Within Boltzmann equation in PET-MAD, on a structure that the potential relaxed and DFT didn't, MgAs2O6 [P-31m] (temperature: 300) is found to have a κ_C/(κ_P + κ_C) at 300 K (phonon BTE, ML potential) of 2 %, a τ_4ph⁻¹/τ_tot⁻¹ for heat-carrying phonons at T = 300 K (machine-learned potential, Boltzmann equation) of 4 % and a MFP below which phonons contribute 50% of κ_lat at 300 K (ML potential, BTE) of 40.2 nm. ZnAs2 (zinc diarsenide) [I4_122] (temperature: 300) was studied in Boltzmann equation in PET-MAD, on a structure that the potential relaxed and DFT didn't, where its κ_C/(κ_P + κ_C) at 300 K (phonon BTE, ML potential) equals 3 %, its τ_4ph⁻¹/τ_tot⁻¹ for heat-carrying phonons at T = 300 K (machine-learned potential, Boltzmann equation) equals 8 % and its MFP below which phonons contribute 50% of κ_lat at 300 K (ML potential, BTE) equals 53.1 nm. NaMgSbO4 [Imma] (temperature: 300) was studied in Boltzmann equation in PET-MAD, on a structure that the potential relaxed and DFT didn't, where its κ_C/(κ_P + κ_C) at 300 K (phonon BTE, ML potential) equals 3 %, its τ_4ph⁻¹/τ_tot⁻¹ for heat-carrying phonons at T = 300 K (machine-learned potential, Boltzmann equation) equals 4 % and its MFP below which phonons contribute 50% of κ_lat at 300 K (ML potential, BTE) equals 38.2 nm. Within Boltzmann equation in PET-MAD, on a structure that the potential relaxed and DFT didn't, BaSb2O6 (barium antimonate) [P-31m] (temperature: 300) is found to have a κ_C/(κ_P + κ_C) at 300 K (phonon BTE, ML potential) of 3 %, a τ_4ph⁻¹/τ_tot⁻¹ for heat-carrying phonons at T = 300 K (machine-learned potential, Boltzmann equation) of 7 % and a MFP below which phonons contribute 50% of κ_lat at 300 K (ML potential, BTE) of 22.6 nm. Within Boltzmann equation in PET-MAD, on a structure that the potential relaxed and DFT didn't, La6WO12 (lanthanum tungsten oxide) [R-3] (temperature: 300) is found to have a κ_C/(κ_P + κ_C) at 300 K (phonon BTE, ML potential) of 16 %, a τ_4ph⁻¹/τ_tot⁻¹ for heat-carrying phonons at T = 300 K (machine-learned potential, Boltzmann equation) of 4 % and a MFP below which phonons contribute 50% of κ_lat at 300 K (ML potential, BTE) of 26.4 nm. half-Heusler TaFeSb [F-43m] (temperature: 300) was studied in Boltzmann equation in PET-MAD, on a structure that the potential relaxed and DFT didn't, where its κ_C/(κ_P + κ_C) at 300 K (phonon BTE, ML potential) equals 0.0 %, its τ_4ph⁻¹/τ_tot⁻¹ for heat-carrying phonons at T = 300 K (machine-learned potential, Boltzmann equation) equals 3 % and its MFP below which phonons contribute 50% of κ_lat at 300 K (ML potential, BTE) equals 66.6 nm. La2PtGeI2 [P3m1] (temperature: 300) was studied in Boltzmann equation in PET-MAD, on a structure that the potential relaxed and DFT didn't, where its κ_C/(κ_P + κ_C) at 300 K (phonon BTE, ML potential) equals 2 %, its τ_4ph⁻¹/τ_tot⁻¹ for heat-carrying phonons at T = 300 K (machine-learned potential, Boltzmann equation) equals 7 % and its MFP below which phonons contribute 50% of κ_lat at 300 K (ML potential, BTE) equals 37.0 nm. Within Boltzmann equation in PET-MAD, on a structure that the potential relaxed and DFT didn't, Y3PS3 [Pm-3m] (temperature: 300) is found to have a κ_C/(κ_P + κ_C) at 300 K (phonon BTE, ML potential) of 2 %, a τ_4ph⁻¹/τ_tot⁻¹ for heat-carrying phonons at T = 300 K (machine-learned potential, Boltzmann equation) of 7 % and a MFP below which phonons contribute 50% of κ_lat at 300 K (ML potential, BTE) of 93.8 nm.